First-principles data

one iron atom on an unsupported hexagonal BN monolayer with a 21.8° tilt boundary of five- and seven-membered rings, with N-N bonds by r2SCAN+rVV10 (remark: not checked against measurements; a trap on the path costs more to leave; from below, a trap on the path costs more to leave) → Ea for penetration of the sheet from above, from the landing site 0.81 eV, bottom-to-top penetration barrier (Eb) from the as-landed adsorbed state 0.86 eV
isolated Al atom on a suspended pristine GaS monolayer by RPBE on r2SCAN+rVV10 geometries (remark: not checked against measurements) → penetration barrier through the sheet from the landing site 1.63 eV
Cs single atom on divacancy-defective freestanding h-BN monolayer by RPBE on r2SCAN+rVV10 geometries (remark: not checked against measurements) → penetration barrier through the sheet from the landing site 5.72 eV
one Ta atom on free-standing monolayer 1H-MoTe2 with one Te vacancy in the upper face by HSE06+rVV10 on r2SCAN+rVV10 geometries (remark: not checked against measurements; leaving the opening costs more) → Ea for penetration of the sheet from above, from the landing site 1.55 eV, bottom-to-top penetration barrier (Eb) from the as-landed adsorbed state 1.80 eV
one Ru adatom on free-standing monolayer h-BN with a four-atom hole (one N and its three neighbours) whose 6 rim atoms each carry one H by rev-vdW-DF2 on r2SCAN+rVV10 geometries (remark: not checked against measurements; assumes that the spin changes freely) → penetration barrier through the sheet from the landing site 0.50 eV
single Mo atom on free-standing graphene with a six-atom vacancy (one ring removed) whose 6 edge atoms are substituted by N by r2SCAN+rVV10 (remark: not checked against measurements; the atom falls into the opening, which then holds it; leaving the opening costs more) → penetration barrier through the sheet from the landing site 0.00 eV
single Mn atom on free-standing ML 1T-HfS₂ with a top-bottom S vacancy pair at the shortest possible separation by HSE06+rVV10 on r2SCAN+rVV10 geometries (remark: not checked against measurements) → penetration barrier through the sheet from the landing site 1.82 eV
single Ag atom on free-standing ML 1T-TiS₂ with a top-bottom S vacancy pair at the shortest possible separation by RPBE on r2SCAN+rVV10 geometries (remark: not checked against measurements; the empty opening is metastable) → penetration barrier through the sheet from the landing site 1.26 eV
isolated Sb atom on a suspended pristine 1H-MoS₂ monolayer by RPBE on r2SCAN+rVV10 geometries (remark: not checked against measurements) → penetration barrier through the sheet from the landing site 6.45 eV
Li adatom on free-standing 1H-phase MoS₂ monolayer under 2% biaxial tension with a top-face and a bottom-face S vacancy placed as close as possible by rev-vdW-DF2 on r2SCAN+rVV10 geometries (remark: not checked against measurements; the path crosses beside the opening) → penetration barrier through the sheet from the landing site 4.05 eV
one Mn atom on free-standing graphene with a single C vacancy, at 6% biaxial tension by RPBE on r2SCAN+rVV10 geometries (remark: not checked against measurements; leaving the opening costs more) → penetration barrier through the sheet from the landing site 0.94 eV
free-standing monolayer 1H-MoS₂ with a 21.8°, S-S-bonded 5-7 tilt boundary and one adsorbed Cr atom by r2SCAN+rVV10 (remark: not checked against measurements; a trap on the path costs more to leave; assumes that the spin changes freely; leaving the opening costs more) → penetration barrier through the sheet from the landing site 0.21 eV